{"compound": "Rh(acac)3(ads) → Rh(CH3C(O)CHC(CH2)O)(acac)2(ads) + H(ads) on O-precovered Rh(211) (5.6 O/nm²)", "system": "1.78 nm² cell, acac: acetylacetonate", "method": "optB88-vdW//rev-vdW-DF2", "remark": "the same calculation in rev-vdW-DF2 missed its lab check on clean surfaces' barriers", "transition-state energy relative to the adsorbed reactant [eV]": 0.64, "ΔETS relative to the clean surface (gas-phase reference for both) [eV]": 1.17}
{"compound": "monoclinic zirconium oxide", "system": "carbon on the oxygen site, O sublattice position coordinated by 3 Zr atoms, mean separation 2.09 Å, total spin magnetization 1 μB (charge state +5), 0 μB (charge state +4), metastable state of the +5 defect", "method": "r²SCAN", "remark": "it has rearranged away from the named sites; one charge is never the lowest (negative U); the host also self-traps holes; such energies were too low in their lab check", "vertical optical ionization energy, hole to the valence band, initial charge state +5 [eV]": 2.29}
{"compound": "wet-etch step in which HF in water breaks the Si-O bond of the SiO2 cluster model Si(OH)2F-OSi(OH)3", "system": "1 further explicit water, etchant at 1 mol/L, associative path", "method": "LC-ωPBE-D3(BJ)/SMD//B3LYP-D4", "remark": "this method missed its lab check; in ωB97M-V/SMD it lies below a neighboring minimum, so is no barrier from that side", "ΔG(separated reactants → TS2) at 25 °C (H transfer) [kJ/mol]": 28.3}
{"compound": "SiC", "space_group": "F-43m", "system": "As on Si's site at the Si core of the Lomer edge dislocation, Burgers vector 1/2⟨110⟩, line along ⟨110⟩, glide plane (001), core structure: 5/7 ring, one defect per 12.3 Å of line", "method": "HSE06 on r2SCAN geometries", "remark": "the same calculation in r2SCAN missed its lab check in Si; the crystal between the cell's cores is strongly sheared", "Eb to the dislocation (q = +1, Eb > 0 attractive) [eV]": 0.73}
{"compound": "pristine GaAs(110)", "system": "Mo atom (bonded to 6 F, and to As of the surface) of intact adsorbed MoF6, coverage 0.74 × 10¹⁴ cm⁻²", "method": "HSE06 ΔSCF on r2SCAN+rVV10 geometries", "remark": "its lab check passed, but had no case like this; its calibration, in a metal, may not carry over; less sure, as electrons probably drifted into a level that the hole pulls down; functionals disagree widely; less sure for a transition metal in a compound", "Mo 3d5/2 binding energy (referenced to the vacuum level of the adsorbate-free surface, calibrated to one measured line) [eV]": 238.41}
{"compound": "clean TiN(100)", "system": "ordered monolayer of the alkyne C12H5F17 (R-C≡CH → RCC* + ½ H2, R = 1H,1H,2H,2H-perfluorodecyl), grafting density 2.8 molecules/nm², 1 per simulation cell", "method": "BEEF-vdW on rev-vdW-DF2 geometries", "remark": "not checked against measurements", "reaction energy per molecule relative to the uncoated surface and gas-phase molecules (negative = favorable) [eV]": -0.98, "bare-substrate work function [eV]": 3.15}
{"compound": "bare bixbyite In2O3(111)", "system": "band of the In-O stretch of O bonded to Hf and three In (mixed with the In-O stretch of O bonded to Hf and two In; symmetric Hf-Cl stretch of Cl bonded to Hf; one mode per cell) at the reacting site after the step HfCl4 → HfCl3* + Cl*, computational cell 1.8 nm² in area", "method": "r2SCAN+rVV10", "remark": "the product may have lower forms; less sure, as it couples to atoms that were held", "fraction of the band's vibrational character from the assigned motion [%]": 46}
{"compound": "acid hydrolysis of the Si–H bond in SiH3-H by aqueous H3O⁺", "system": "3 extra explicit H2O, [etchant] = 1 M, direct route, no adduct", "method": "LC-ωPBE-D3(BJ)/SMD//B3LYP-D4", "remark": "this method missed its lab check; probably too high, as the hydronium must stay beside the bond", "free energy of activation ΔG_act (25 °C, max. rise from reactants or any prior minimum) [kJ/mol]": 131.9, "log10 k (Eyring, per bond, k in s⁻¹, 25 °C, 1 M etchant)": -10.3}